DFT results

compound	case	theory	remark	energy of the crystal that it was cut from relative to the bulk monoclinic (P21/c) phase [meV per cation]
vacuum-separated HfO₂ (110) slab containing 6 cation planes and constructed from the tetragonal structure (space group P42/nmc)	indexed on a 3.6 × 3.6 × 5.2 Å cell, with 1 × (3 O replaced by 2 N) on each face per 26 Å² cell	PBEsol on r²SCAN+rVV10 geometries	not checked against measurements	134.8
a free-standing (010) film of 5 cation layers cut from non-polar orthorhombic (Pbcn) ZrO2	indexed on a 5.0 × 5.6 × 5.2 Å cell, bare	PBEsol on r²SCAN+rVV10 geometries	not checked against measurements	159.5